Q: What does HSE06 give for the Al4NiRh2Ir(10-10) surface (space group R-3m) (d_slab = 4.8 Å)?
A: The electron work function is 4.7 eV.

Q: What does LDA give for the Ti2HfC3(110) surface (space group I4/mmm) (d_slab = 13.3 Å)?
A: The electron work function is 4.4 eV.

Task: estimate the PBEsol+D3 result for the ZnCd2Se3(11-20) surface (space group P3m1) (d_slab = 4.2 Å).
Answer: conduction band minimum below the vacuum level 3.8 eV

Task: estimate the HSE06 result for the Mo3NbTi2(010) surface (space group Amm2) (d_slab = 8.7 Å).
Answer: electron work function 4.4 eV

Q: What does revM06 give for SnCaNa2Br6 (space group R3)?
A: The calculated largest energy gap near the Fermi level is 5.829 eV and the calculated electronic gap between occupied and empty levels is 5.829 eV.

Q: What does HSE06 give for a neutral vanadium-on-Pt antisite defect (site 5 of 5) in Pt14MoV (space group P4/mmm) (32 atoms per supercell, pure elements as reference) (remark: doubtful: it includes the strain energy of another functional's geometry)?
A: The E_f is -1.8 eV.

Q: What does PBEsol give for Re incorporated on the Mo sublattice (Re_Mo) in Ga2Mo2C (space group P6_3/mmc) (on 1 of 16 sublattice sites)?
A: The density of states within about 0.4 eV of the Fermi energy is 0.396 states/eV per atom.

Task: estimate the LDA result for a (110)-oriented slab of BiMnO4 (thickness: approx. 8 Å, indexing: ordered cell, substitution: S for outermost O).
Answer: calculated band-gap energy 0.0 eV

Q: What does HSE06 give for neutral Cu in an interstitial position (Cu_i) in AgAuF6 (space group P312) (24 atoms per supercell, pure elements as reference) (remark: doubtful: it includes the strain energy of another functional's geometry)?
A: The E_f is -3.0 eV.

Task: estimate the HSE06 result for the (001) surface of Ag6Al (space group C2/m) (12.6 Å film).
Answer: calculated band-gap energy 0.0 eV

Task: estimate the r2SCAN result for S incorporated on the N sublattice (S_N) (next to 6 Hf) in TiZrHf2N4 (space group P3m1) (on 1 of 16 sublattice sites).
Answer: a 3.136 Å, unit cell dimension c 10.87 Å, average distance from the dopant site to its 6 nearest neighbors 2.422 Å and relative change in mean atomic volume 3.155 %

Q: What does LDA give for a (0001)-oriented slab of InZr3 (≈10 Å thick, In → Pb substitution at the outermost In sites)?
A: The calculated band-gap energy is 0.0 eV.

Task: estimate the HSE06 result for a neutral Zr vacancy defect (Vac_Zr) in ZrHf3Mg3 (space group P6_3/m) (28 atoms per supercell, pure elements as reference) (remark: doubtful: it includes the strain energy of another functional's geometry).
Answer: E_f 2.8 eV

Q: What does optB88-vdW give for Au incorporated on the Pt sublattice (Au_Pt) in Pt4LaCa (space group F-43m) (on 1 of 16 sublattice sites) (remark: doubtful: it includes the strain energy of another functional's geometry)?
A: The ΔE_sub is 0.6 eV.

Task: estimate the PET-OMat-S (machine-learned potential) result for a neutral Fe vacancy (4-fold site) in MgFe6P4 (space group P-6m2) (33-atom cell, from the pure elements).
Answer: E_f 1.0 eV

Task: estimate the r2SCAN result for the Al3MnZr3Si2(10-10) surface (space group P-62m) (d_slab = 5.7 Å).
Answer: electron work function 3.6 eV

Task: estimate the r2SCAN result for the Cd2BaLi2Ge2(10-11) surface (space group R-3m) (d_slab = 7.8 Å).
Answer: conduction band minimum below the vacuum level 3.2 eV

Task: estimate the LDA result for the AuScBaSe3(010) surface (space group P2_1/m) (d_slab = 10.2 Å).
Answer: calculated minimum direct band gap 1.026 eV

Task: estimate the r2SCAN result for Zn incorporated on the Co sublattice (Zn_Co) in PtCoY2C (space group P4/mmm) (on 1 of 6 sublattice sites).
Answer: ΔE_sub 0.8 eV

Q: What does r2SCAN give for a neutral Li vacancy defect (Vac_Li) in GaLiI4 (space group I-4) (simulation box of 48 atoms)?
A: The cell spin magnetic moment is 1 Bohr magnetons and the largest on-site spin moment is 0.103 Bohr magnetons.

Q: What does HSE06 give for ZrCu2S3 (space group C2/m)?
A: The calculated band-gap energy is 1.4 eV.

Q: What does MACE-MPA-0 (machine-learned potential) give for NbIr3 (space group P63/mmc)?
A: The single-crystal elastic constant C44 is 134.7 GPa, the ν_H is 0.294, the longitudinal sound velocity v_l (polycrystalline) is 5.640 km/s, the isotropic aggregate V_S is 3.045 km/s and the Debye temperature Θ_D from the average sound velocity is 409.3 K.

Q: What does AM05 give for the V(001) surface (space group Fd-3m) (d_slab = 8.0 Å)?
A: The electron work function is 3.0 eV.
In the lab, V (Im-3m) shows a work function of 4.11 eV (approximate, photoelectric threshold).

Task: estimate the rev-vdW-DF2 result for a sheet of VOCl (space group Pmmn) (1 layer).
Answer: net spin moment 0.7 Bohr magnetons per atom

Task: estimate the r2SCAN result for Mn incorporated on the Ir sublattice (Mn_Ir) in NiAs-type SnIr (dopant: Mn, 16.7%).
Answer: density of states within about 0.4 eV of the Fermi energy 0.461 states/eV per atom, spin polarization around the Fermi energy -16.30 %, cell spin magnetic moment 3.941 Bohr magnetons and largest on-site spin moment 3.990 Bohr magnetons

Task: estimate the r2SCAN result for the Pd2PtTe3Se3(11-20) surface (space group P3m1) (d_slab = 7.8 Å).
Answer: mean nearest-neighbour distance 2.545 Å, height difference between the highest and lowest nuclei in the film 6.577 Å and shortest interatomic distance d_min 2.423 Å

Q: What does WC give for ZnMn2Zr3 (space group P4/mmm)?
A: The density of states within about 0.2 eV of the Fermi energy is 1.051 states/eV per atom.

Q: What does TM give for Ta incorporated on the Y sublattice (Ta_Y) in NiRuY2 (space group P4/mmm) (on 1 of 16 sublattice sites)?
A: The density of states within about 0.4 eV of the Fermi energy is 0.526 states/eV per atom.

Task: estimate the HSE12 result for the ZnNiHf2N(100) surface (space group P4/nmm) (d_slab = 8.5 Å) (remark: doubtful: it includes the strain energy of another functional's geometry).
Answer: surface energy per unit area 1.7 J/m^2

Q: What does r²SCAN+D4 give for a neutral native La interstitial (La_i) in La3SeO3 (space group R-3) (simulation box of 28 atoms) (remark: doubtful: the moment doesn't fit the electron count, so bands are partly filled on this k-mesh)?
A: The cell spin magnetic moment is 0.876 Bohr magnetons and the largest on-site spin moment is 0.129 Bohr magnetons.

Q: What does r²SCAN+SOC give for the GaRu2V(110) surface (space group Fm-3m) (d_slab = 4.2 Å)?
A: The density of states within about 0.2 eV of the Fermi energy is 0.806 states/eV per atom.

Task: estimate the r2SCAN result for Al8Ga6Ba4SiGe (space group I-42m) (remark: doubtful).
Answer: density of states within about 0.4 eV of the Fermi energy 0.201 states/eV per atom